1. Hf3ZnP (Cmcm): BLYP calculated band gap 0.0 eV